Computed values

Calculations on cubic Al(100) on top of rhombohedral Sr₃V₂O₈(0001), coincidence cell 2 with r2SCAN+rVV10 (remark: this method failed a lab check: work of separation) yield a work of separation of 0.659 J/m².
Calculations on tetragonal Mo₅Ge₃(100) on top of orthorhombic Sr₂Si(100), coincidence cell 2 with r2SCAN+rVV10 (remark: this method failed a lab check: work of separation) yield a work of separation of 1.67 J/m².
Calculations on I4/mmm Ba2ZrS4(001) on Pnma SrCaSn(100) with r2SCAN+rVV10 yield a work of separation of 0.914 J/m², a shortest distance across of 2.71 Å and an interface dipole of 0.456 eV.
With r2SCAN+rVV10, we obtain for cubic CaTe(100) on top of orthorhombic Sr₂Ge(100) a work of separation of 0.483 J/m², a shortest distance across of 3.26 Å and an interface dipole of 0.431 eV.